First-principles data

With Boltzmann equation in the hybrid HSE06, we obtain for tetragonal zirconium oxysulfide [P4/nmm] (temperature: 300) a mean phonon thermal conductivity at 300 K from Boltzmann transport with the HSE06 hybrid functional of 17.20 W m⁻¹ K⁻¹, a smallest eigenvalue of κ$_{lat}$ (HSE06, phonon BTE, T = 300 K) of 11.31 W m⁻¹ K⁻¹, a highest-to-lowest directional ratio of lattice thermal conductivity κ$_l$ at 300 K obtained by solving the BTE with HSE06 of 1.78, an average fractional linewidth Γ/ω at T = 300 K from the HSE06 phonon BTE of 0.91 % and a fractional contribution of the wave-like channel to κ$_{ph}$ at T = 300 K (BTE, HSE06 force constants) of 1.31 %. Calculations on CuAl2-type Ta$_2$Ni with r2SCAN yield a bulk modulus of 232 GPa. Calculations on the (001) surface of Cu2ZnSnTe2Se2 [P1] with r2SCAN+rVV10 yield a surface energy of 0.5 J m-2. Calculations on orthorhombic lanthanum zinc oxide La$_3$ZnO [Cmcm] with r2SCAN yield a bulk modulus of 56 GPa.